Computed values

With r²SCAN, we obtain for sulvanite-type copper tantalum sulfide a field gradient Vzz (Cu) of -1.37 ×10²¹ V/m², a field gradient's asymmetry (Cu) of 0.00, a quadrupole coupling size (Cu) of 7.30 MHz, a highest NQR line (Cu) of 3.65 MHz, a field gradient Vzz (Ta) of 0.00 ×10²¹ V/m² and a field gradient Vzz (S) of -4.39 ×10²¹ V/m². With r²SCAN, we obtain for the 193Ir Mössbauer spectrum of scandium ruthenium iridium silicide (ScRuIrSi2) (I-4m2) an isomer shift against Ir metal (Ir) of 0.23 mm/s.